DFT results

Formula, Space group, Functional, Vzz(B) [×10²¹ V/m²], Asymmetry parameter of the electric field gradient at B, abs(CQ) for B [MHz], Frequency of the uppermost B NQR line [MHz]
Zr3Ni20B6, Fm-3m, r2SCAN, 0.16, 0.00, 0.155, 0.078